orthorhombic RuNi3 (Pmmn, No. 59), (100) surface, t_film = 4.1 Å by DFT (PBEsol) → work function 5.26 eV
tetragonal LaScSb (I4/mmm, No. 139), (100) surface, t_film = 6.7 Å by DFT (PBEsol) → work function 3.15 eV